bare TiN(100) slab, MoOF4 adsorbed on a full inhibitor layer of bis(dimethylamino)dimethylsilane (bound by SiMe2(NMe2)2 → SiC4H12N* + C2H6N*; 1.1 per nm²), 1.78 nm² supercell
functional: optB88-vdW//r2SCAN+rVV10
remark: not checked against measurements; its electronic state is in doubt
energy of molecular adsorption, with negative values meaning bound: -4.51 eV